{"compound": "TaWO₄ (tantalum tungsten oxide)", "space_group": "Cmmm", "system": "(100) slab, d_slab = 10.5 Å", "method": "LDA", "remark": "doubtful: it includes the strain energy of another functional's geometry", "surface energy σ [J/m2]": 1.78}
{"compound": "ordered Zr₀.₅Ti₀.₅O₂", "space_group": "P2₁", "system": "(001) slab, d_slab = 15.2 Å", "method": "MACE-MPA-0 (machine-learned potential)", "surface energy σ [J/m2]": 2.08}
{"compound": "TiZrCN", "space_group": "P4/mmm", "system": "(110) surface, 6.7 Å film", "method": "r2SCAN+rVV10", "remark": "doubtful: it includes the strain energy of another functional's geometry", "surface energy σ [J/m2]": 1.61}
{"compound": "InGaAsSb", "space_group": "R3m", "system": "(112̄0) slab, d_slab = 8.8 Å", "method": "PBEsol", "surface energy σ [J/m2]": 0.41}
{"compound": "MgCoF4", "space_group": "Cmmm", "system": "(010) surface, 6.6 Å film", "method": "PET-OMat-S (machine-learned potential)", "surface energy σ [J/m2]": 0.55}
{"compound": "Si2CGe", "space_group": "R3m", "system": "(11-20) surface, 5.2 Å film", "method": "PBE", "surface energy σ [J/m2]": 0.64}
{"compound": "ordered Ga₀.₅Al₀.₅As", "space_group": "Pmn2₁", "system": "(100) slab, d_slab = 10.1 Å", "method": "PET-MAD-S 1.6 (machine-learned potential)", "surface energy σ [J/m2]": 0.77}
{"compound": "CoNiAl₂ intermetallic", "space_group": "P4/mmm", "system": "(110) slab, d_slab = 4.0 Å", "method": "PBEsol", "surface energy σ [J/m2]": 2.17}
{"compound": "MgCd₂Zn₃O₆ (magnesium cadmium zinc oxide)", "space_group": "P31m", "system": "(101̄0) slab, d_slab = 5.1 Å", "method": "PBE", "surface energy σ [J/m2]": 0.78}
{"compound": "W₂MoSi₆ (tungsten molybdenum silicide)", "space_group": "Fmmm", "system": "(001) slab, d_slab = 6.8 Å", "method": "MACE-MPA-0 (machine-learned potential)", "surface energy σ [J/m2]": 1.96}
{"compound": "Ga₄InAs₄Sb", "space_group": "R3m", "system": "(112̄0) slab, d_slab = 4.1 Å", "method": "PBEsol", "surface energy σ [J/m2]": 0.48}
{"compound": "ordered CuCl₀.₅Br₀.₅", "space_group": "Pmc2₁", "system": "(010) slab, d_slab = 6.6 Å", "method": "PET-OMAD-S (machine-learned potential)", "surface energy σ [J/m2]": 0.01}
{"compound": "ordered Zr₀.₂₅Ti₀.₇₅O₂", "space_group": "Cmmm", "system": "(010) slab, d_slab = 10.0 Å", "method": "MACE-MPA-0 (machine-learned potential)", "surface energy σ [J/m2]": 0.65}
{"compound": "Os₂P₂NCl", "space_group": "Pc", "system": "(010) slab, d_slab = 11.2 Å", "method": "LDA", "surface energy σ [J/m2]": 0.61}
{"compound": "ordered W₀.₅Mo₀.₅", "space_group": "Imma", "system": "(001) slab, d_slab = 4.5 Å", "method": "r2SCAN", "surface energy σ [J/m2]": 3.11}
{"compound": "GaAlB2N4", "space_group": "P3m1", "system": "(11-20) surface, 5.8 Å film", "method": "PET-MAD-S 1.6 (machine-learned potential)", "surface energy σ [J/m2]": 0.41}
{"compound": "stishovite (SiO2)", "space_group": "P42/mnm", "system": "(001) surface, 9.4 Å film", "method": "LDA", "remark": "doubtful: it includes the strain energy of another functional's geometry", "surface energy σ [J/m2]": 3.19, "experimental value": "SiO2 (amorphous): mean surface energy = 0.26 J/m² (siloxane (Si-O-Si) surface)"}
{"compound": "CoCu₃ intermetallic", "space_group": "P4/mmm", "system": "(110) slab, d_slab = 5.2 Å", "method": "PBEsol", "surface energy σ [J/m2]": 2.04}
{"compound": "PbCl2-type BaCl₂", "system": "(001) slab, d_slab = 18.7 Å", "method": "PBEsol", "surface energy σ [J/m2]": 0.28}
{"compound": "BeCo₂Si (beryllium cobalt silicide)", "space_group": "Fm3̄m", "system": "(110) slab, d_slab = 5.6 Å", "method": "MACE-MPA-0 (machine-learned potential)", "surface energy σ [J/m2]": 2.20}
{"compound": "MoRu intermetallic", "space_group": "P6̄m2", "system": "(112̄0) slab, d_slab = 8.2 Å", "method": "LDA", "remark": "doubtful: it includes the strain energy of another functional's geometry", "surface energy σ [J/m2]": 3.10}
{"compound": "PbSnS2", "space_group": "R-3m", "system": "(10-10) surface, 5.9 Å film", "method": "LDA", "remark": "doubtful: it includes the strain energy of another functional's geometry", "surface energy σ [J/m2]": 0.52}
{"compound": "Al₂NP", "space_group": "P3m1", "system": "(112̄0) slab, d_slab = 6.9 Å", "method": "PBEsol+D3", "remark": "doubtful: it includes the strain energy of another functional's geometry", "surface energy σ [J/m2]": 0.68}
{"compound": "antifluorite Li2Se", "space_group": "Fm-3m", "system": "(110) surface, 8.5 Å film", "method": "MACE-MPA-0 (machine-learned potential)", "surface energy σ [J/m2]": 0.42}